Calculated properties

crystal; symmetry; case; functional; remark; result; observed
InGa5P3As3; Cm; -1.5% biaxial strain in the (001) plane; GW (G0W0@PBE); -; calculated energy band gap 1.4 eV; -
Ta4Nb2N3; C2/m; -; PW91; -; electronic DOS in a window of about ±0.2 eV centered on the Fermi energy 0.383 states/eV per atom; -
Ga3AlP3As; R3m; -; LDA; -; calculated min. direct gap 1.382 eV; -
TiCoGe; P-62m; biaxially strained by +1.6% in the (0001) plane; GGA-PBEsol; -; out-of-plane strain normal to (0001) -1.962 %; -
TiSn2S3Se3; P3m1; -; LDA; doubtful; electronic DOS in a window of about ±0.2 eV centered on the Fermi energy 0.140 states/eV per atom; -
MoAsF; R3m; under uniaxial strain of +0.75% in the [1-100] direction; LDA; doubtful; electron effective mass m* 0.87 mₑ; -
Ta2SiGe; Pmmm; -; LAK; -; calculated energy band gap 0.0 eV; -
Co5NiSi3; Amm2; on the lattice of Pt5NiSi3; LDA; -; magnetic moment per atom 0.5 μB/atom; -
Mg2CdO3; Immm; -3% biaxial strain in the (001) plane; GGA-PBEsol; doubtful; hole conductivity effective mass (directional harmonic mean) 1.259 mₑ; -
K2TaNbO6; Pm; -; PBE0@PBE; -; calculated energy band gap 4.5 eV; KTa0.5Nb0.5O3 (alloy): band gap = 3.6 eV
BaRhAgIn2; I4mm; -; GGA-PBE; -; electronic DOS in a window of about ±0.2 eV centered on the Fermi energy 0.605 states/eV per atom; -
gallium(II) sulfide; P-6m2; biaxially strained by +1.5% in the (0001) plane; revPBE+D3(BJ); -; calculated energy band gap 1.3 eV; unstrained GaS (phase not stated): band gap = 2.5 eV (indirect, bulk)
Ti3Co3Ge2Si; P-62m; +1% biaxial strain in the (0001) plane; GGA-PBE; -; cell volume per atom 14 Å³ per atom; -
WTiSSe3; P3m1; -; PBE+D3(BJ); -; ΔHf -0.8 eV/atom; -
ScVSi2S2; P4mm; -; GGA-PBEsol; doubtful: it includes the strain energy of another functional's geometry; ΔHf -1.0 eV/atom; -
tantalum phosphide; P-6m2; -; AM05; -; cell volume per atom 15 Å³ per atom; -
SnP2; Pa-3; -; revTPSS; -; electronic DOS in a window of about ±0.4 eV centered on the Fermi energy 0.215 states/eV per atom; -
InAlN2; P3m1; -; GLLB-SC; -; calculated min. direct gap 2.075 eV; Al0.5In0.5N (alloy, wurtzite, P63mc): optical gap = 2.56 eV (film, sputtered on sapphire, degenerate n-type 10^20-10^21 cm-3, Burstein-Moss shifted)
B2NAs; C2/m; -; rev-vdW-DF2; -; electronic DOS in a window of about ±0.2 eV centered on the Fermi energy 0.121 states/eV per atom; -
α-lithium aluminate; -; -; PBE+D4; -; calculated energy band gap 6.4 eV; -
Pb2SSe; R-3m; -1% uniaxial strain along [1-100]; GGA-PBE; -; "cell length a 4.292 Å; c lattice constant 21.26 Å; mass per unit volume 7.673 g cm⁻³; mean nearest-neighbour (NN) spacing 3.027 Å; minimum first-shell distance around Pb 3.006 Å; maximum first-shell Pb–neighbour separation r_max 3.093 Å"; -
SrCeCuO4; I4mm; at 5 GPa; GGA-PBE; -; "cell length a 3.729 Å; c lattice constant 12.90 Å; mass per unit volume 6.579 g cm⁻³; mean nearest-neighbour (NN) spacing 2.065 Å; minimum first-shell distance around O 1.869 Å; maximum first-shell O–neighbour separation r_max 2.372 Å"; -
SnZrTaSe6; -; two-dimensional (2D) nanosheet; GGA-PBE; -; "mean nearest-neighbour (NN) spacing 2.644 Å; thickness t measured between outermost atomic centres 3.123 Å; cell length a 6.633 Å; mean Sn-site bond distance (CN = 6) 2.806 Å"; -
Ge3Si3N8; Cc; +3% biaxial strain in the (010) plane, other dimensions held; GGA-PBE; doubtful; hole conductivity effective mass (directional harmonic mean) 1.619 mₑ; -